Computed values

| formula | space group | system | method | remark | result |
|---|---|---|---|---|---|
| amorphous ternary oxide containing indium and zinc in a mole ratio of 1 to 2 | - | O atom (bonded to 1 In and 3 Zn; 3.23 Å from the defect) at an O vacancy (charge 0; the missing O was bonded to 1 In and 3 Zn; nearest metals In at 1.3 Å, Zn at 1.7 Å, Zn at 2.4 Å, Zn at 2.6 Å and Zn at 3.5 Å) | r2SCAN | such values missed their lab check; a learned potential made the glass | ¹⁷O QCC (C_Q) -2.98 MHz; electric-field-gradient (EFG) asymmetry η 0.29 |
| amorphous InGaZnO4 generated with a cooling rate of 3 K/ps | - | Zn atom (bonded to 4 O; 3.23 Å from the defect) at interstitial H (charge -1; as H on metal; nearest metals Zn at 1.7 Å, Zn at 1.9 Å, In at 2.2 Å, Ga at 2.7 Å and Ga at 3.1 Å) | r2SCAN | such values missed their lab check; a learned potential made the glass; usually not the lowest form at this charge; includes a lasting rearrangement of the glass | ⁶⁷Zn NMR quadrupolar coupling parameter C_Q -20.1 MHz; electric-field-gradient (EFG) asymmetry η 0.68 |
| gas-phase reaction MoO2Cl2 + SiH4 → MoO2HCl + SiH3Cl | - | - | transition-state theory on PBE0-D3(BJ) | not checked against measurements | log10(k′/s⁻¹), with k′ the pseudo-first-order rate constant at 100 Pa co-reactant and 200 °C -8.1; log10(k′/s⁻¹), with k′ the pseudo-first-order rate constant at 100 Pa co-reactant and 300 °C -6.1; log10(k′/s⁻¹), with k′ the pseudo-first-order rate constant at 100 Pa co-reactant and 400 °C -4.8 |
| gas-phase fragmentation of the HfF2Cl2⁻ anion to F⁻ and neutral HfFCl2 | - | - | ωB97M-V//ωB97X-D3(BJ) | not checked against measurements | ΔE_diss(0 K) 4.37 eV |
| the gas-phase oxidative addition Ir(Me-amd)(CO)2 + NH3 → IrH(Me-amd)(NH2)(CO)2 | - | Me-amd: N,N'-dimethylacetamidinate | ωB97M-V//ωB97X-D3(BJ) | this method missed its lab check on transition metals' reaction enthalpies | ΔH_rxn at 298 K 37.0 kJ mol⁻¹; reaction Gibbs free energy (T = 100 °C, p = 1 bar) 98.3 kJ mol⁻¹; reaction Gibbs free energy (T = 200 °C, p = 1 bar) 114.2 kJ mol⁻¹; reaction Gibbs free energy (T = 300 °C, p = 1 bar) 129.9 kJ mol⁻¹; reaction Gibbs free energy (T = 400 °C, p = 1 bar) 145.2 kJ mol⁻¹ |
| In-Ga-Zn oxide (amorphous, 2:2:1 metal atomic ratio) | - | O atom (bonded to 2 In and 2 Zn at 1.97 to 2.27 Å), defect-free, melt-quenched sample 1 | r2SCAN with semicore states | such values missed their lab check; a learned potential made the glass | ¹⁷O QCC (C_Q) -1.52 MHz |
| amorphous ternary oxide containing gallium and zinc in a mole ratio of 1 to 2 | - | O atom (bonded to 2 Ga and 1 Zn; to 2 Ga and 2 Zn without the defect; 3.54 Å from the defect) at interstitial H (charge -1; as H on metal; nearest metals Ga at 1.6 Å, Zn at 1.8 Å, Zn at 2.8 Å, Ga at 2.9 Å and Ga at 2.9 Å) | r2SCAN | such values missed their lab check; a learned potential made the glass; usually not the lowest form at this charge; the sign means little, as η is near 1 | ¹⁷O QCC (C_Q) 2.53 MHz; electric-field-gradient (EFG) asymmetry η 0.94 |
| O (interstitial) at the TiSi2(001)∥TiN(111) coincidence interface (Strukturbericht C54 TiSi2, Ti-terminated TiN) | - | area per solute 1.38 nm², commensurate at 7:19 surface cells, twist angle of 4.2°, in-plane strains of -3.1% and -3.6% in TiN, lattice axes labelled a < b < c | PBEsol | not checked against measurements; an idealized interface, with no sites tried inside the TiN; the host has moments that may be an artifact; the interface was relaxed in a higher electronic state | most negative segregation energy from an interstitial site in bulk TiSi2 (negative if segregation is favoured) -2.68 eV |
| Zn-doped m-ZrO2 (P21/c), 6.25 cat% Zn, with 3.12% compensating O vacancies | - | σ = 0, single SQS configuration, Zr30Zn2O62 | HSE06 on r2SCAN+rVV10 geometries | not checked against measurements | highest occupied state relative to that of the ferroelectric Pca2_1 phase (anion alignment) -0.05 eV; E_CBM − E_CBM(polar Pca21 phase), aligned at the anions -0.17 eV |
| Ti3AlC(001)/amorphous HfO2/Ti3AlC(001) | - | mean line of the regular O atoms 3 to 5.5 Å from the metal in the amorphous HfO2 in a stack | PBEsol ΔSCF on r2SCAN geometries | one small model of the interface; the oxide's binding energies are probably too high | O 1s XPS peak position in binding energy (EF = 0, calibrated to one measured peak) 531.46 eV |
| fluorine substituting for oxygen in amorphous indium gallium zinc oxide (In:Ga:Zn = 10:1:1) | - | charge state +1, F⁻ ion bound to one Ga at 1.87 Å and one Zn at 2.08 Å | r2SCAN | a learned potential made the glass | maximum harmonic wavenumber ν̃_max of the defect atoms, host held fixed 468 cm^-1; net Bader charge of that fluorine atom -0.79 e |
| amorphous ternary oxide containing gallium and zinc in a mole ratio of 1 to 5 | - | O atom (bonded to 2 Ga and 1 Zn; 2.88 Å from the defect) at interstitial H (charge +1; as a hydroxyl; nearest metals Zn at 2.4 Å, Zn at 2.5 Å, Zn at 2.5 Å, Zn at 2.6 Å and Zn at 2.6 Å) | HSE06 on r2SCAN geometries | such values missed their lab check; a learned potential made the glass | ¹⁷O QCC (C_Q) 6.04 MHz |
| fluorinated monoclinic ZrO2(-111), with 18.0 F per nm² | - | reaction Zr* + F* + Sn(acac)2(g) → Zr(acac)* + SnF(acac)(g) at a top Zr atom (originally bonded to already come out onto the surface, 6.4 Å from its site, and has 6 F), in a rebuilt form of the surface, 1.33 nm² cell | RPBE//r2SCAN+rVV10 | not checked against measurements; includes a rearrangement of the surface; the surface has many rebuilt forms, and lower ones may exist; the surface is metastable, as it has a lower form | ligand uptake energy (negative = exothermic) -0.05 eV |
| (101) surface of α-cristobalite SiO2 with a single-silanol density of 4.9 nm⁻² | - | C atom (in C4H12NSi; bonded to 3 H and C; one of 3 alike) of the adsorbed product of the step O-H* + SiH2(NHtBu)2 → O-SiH2(NHtBu)* + tBuNH2, surface coverage 0.61 nm⁻² | PBEsol ΔSCF on r2SCAN+rVV10 geometries | its lab check passed, but had no case like this; the product may have lower forms | C 1s core-level binding energy (CLBE, from the surface's pre-adsorption vacuum level, aligned to one measured peak) 290.30 eV |
| NH3 on the (111) surface of rhodium precovered with 6.0 nitrogen atoms per nm² | - | A = 1.01 nm² | r2SCAN+rVV10//rev-vdW-DF2 | the same calculation in rev-vdW-DF2 missed its lab check on clean surfaces; the layer has a lower arrangement that the search missed; the slab's lower magnetic state isn't used | adsorption energy (negative values indicate binding) -1.54 eV; adsorption energy relative to that on the clean surface (positive = destabilized) -0.28 eV |
| wurtzite Ga0.75Sc0.25N with Gd on 8.33% of the cation sites | - | stress-free, one quasi-random Ga32Sc12Gd4N48 cell | r2SCAN+rVV10 | not checked against measurements | lattice constant a 3.329 Å; c-axis length 5.213 Å |
| 4H-silicon carbide | - | B_C–C_i complex, most stable configuration of each charge state | DD-r2SCAN | not checked against measurements | relaxation volume in charge state -1 with the Fermi level at the valence band maximum 15.4 Å³; charge-state -1 relaxation volume, Fermi level pinned to the conduction band edge 14.9 Å³; biaxial strain coefficient of the formation energy ((001) plane, tensile strain positive) in charge state -1, Fermi energy at the valence-band maximum -405 meV/%; strain sensitivity of the defect formation energy under [100] uniaxial tensile stress, signed minimum over orientations (q = -1, Fermi level at VBM) -198 meV/%; maximum strain derivative of the defect formation energy over orientations, uniaxial tension along [100], charge state -1, Fermi level at the VBM -88 meV/% |
| bare Ir(111) | - | surface Ir atom (bonded to 9 Ir, and to Br of the adsorbate; level with the adsorbate-free surface's top heavy atom; one of 3 alike) beside adsorbed atomic Br, coverage 0.98 per nm² | r2SCAN on r2SCAN+rVV10 geometries | - | ground-state q_Bader(Ir) 0.00 e; net Bader charge of the core-ionized iridium atom, core-hole charge included -0.15 e |
| NiSi(010) surface step CO2(ad) → CO(ad) + O(ad) (Ni/Si-terminated, cell edges b < a < c) | - | - | harmonic transition-state theory on rev-vdW-DF2 | this method missed its lab check on barriers | 200 °C forward rate constant, log10(k/s⁻¹) 7.9; 300 °C forward rate constant, log10(k/s⁻¹) 8.9; 400 °C forward rate constant, log10(k/s⁻¹) 9.6; log10 of the backward rate constant in site⁻¹ s⁻¹ at 300 °C and unit coverages 2.1; log10 of the reactive uptake coefficient per gas-surface collision at T = 300 °C 0.0 |
| the gas-phase dissociative electron attachment e⁻ + HfH3Cl → HfH3⁻ + Cl | - | - | ωB97M-V//ωB97X-D3(BJ) | not checked against measurements; a ground state's spin is unsure | thermochemical onset at 0 K 5.18 eV |
| W | Im-3m | Mo on W's site | r2SCAN | not checked against measurements | heat of solution of Mo from bulk molybdenum 0.00 eV |
| the gas-phase dissociation VCl3I⁺ → VCl2I⁺ + Cl | - | - | ωB97M-V//ωB97X-D3(BJ) | not checked against measurements; unsure, as CCSD(T) disagrees | ΔE_diss(0 K) 2.86 eV |
| Br atom loss from gas-phase NbOBr⁻ to give NbO⁻ | - | - | ωB97M-V//ωB97X-D3(BJ) | not checked against measurements | ΔE_diss(0 K) 4.40 eV |
| tetragonal barium titanate | - | W_Ti | HSE06 | the perfect host is probably unstable at 0 K | shortest W–O bond length, q = +2 1.83 Å; W off-site displacement, q = +2 0.09 Å; shortest W–O bond length, q = +1 1.88 Å; W off-site displacement, q = +1 0.15 Å |